Simulation summary

sodium hydrazinidoborane in P2$_1$/c by r²SCAN -> electron mass parallel to the b-axis 1.2 m_e, electron effective mass at 9° from the normal to the bc plane 1.5 m_e, m$_e$* at 9° from c 1.7 m_e
CuC2O4·3H2O in Pcca by r²SCAN+rVV10 -> a-axis electron effective mass 25 m_e
C$_{15}$H$_{11}$BrF$_3$NO$_2$S in P2$_1$ by r²SCAN+rVV10 -> a-axis electron effective mass 2.4 m_e, electron mass parallel to the b-axis 5.4 m_e
ordered Ba$_{0.8}$Ca$_{0.2}$H$_2$ in R-3m by r²SCAN -> effective mass of electrons in the (001) plane 0.54 m_e, electron effective mass along [001] 0.71 m_e